Simulation summary

Compound, Space group, Case, Functional, Result
CuGaPdRh, "F-43m, No. 216", -, DFT-PBEsol, ρ_ph(300 K) along the most conductive axis 3.53 micro-ohm cm; ratio of the resistivity along the least conductive direction to that along the most conductive 1.00; phonon contribution to the electrical resistivity at 77 K (Ziman formula) 0.56 micro-ohm cm; phonon-limited (1/ρ)(dρ/dT) at room temperature 0.36 % per K; Drude transport lifetime τ_tr at room temperature 51.8 fs; Drude plasma frequency ω_p from PBEsol 5.17 eV
Be4C4LaTh, "P4/mmm, No. 123", -, DFT-r2SCAN, net magnetization 0.0 Bohr magnetons per atom
BBaBeP2, "Pmc2_1, No. 26", -, DFT-r2SCAN, formation energy per atom -0.5 eV atom⁻¹
LaErS3, Pnma, temperature: 300, "Boltzmann equation in PET-OMat, on a structure that the potential relaxed and DFT didn't", "mean LTC at room temperature (phonon Boltzmann equation, machine-learned force field) 1.19 W/(m K); direction-averaged LTC in the isotopically pure limit at room temperature (MLP-based phonon BTE) 1.19 W/(m K); mean ratio of phonon linewidth to phonon frequency at room temperature from the Boltzmann equation with MLIP force constants 4.2 %; wave-like tunneling fraction of κ_L at room temperature from the Boltzmann transport equation with a machine learning potential 20 %; four-phonon scattering fraction for heat-carrying phonons at room temperature (BTE, MLIP) 14 %; mean free path above which phonons carry half of the heat at room temperature (Boltzmann transport, machine-learned potential) 8.1 nm"